DFT results

## W13Cr3 intermetallic (space group #38), tungsten-site hafnium (site 2 of 7), 1 of 26 replaced
HSEsol results
density of states within about 0.4 eV of the Fermi level: 0.335 states/eV per atom